Calculated properties

[DFT (PBEsol)] 3C-carborundum, Al substitutional on C (AlC), defect charge +1, spin magnetic moment 2 μ_B (remark: rough, as its electronic state depends on the k-points; sensitive to a small gap between the defect's levels): stretching force constant between Al and Si (the 3 nearest Si) = 12.3 eV/Å², stretching force constant between Al and Si (the 4th nearest Si) = 12.0 eV/Å²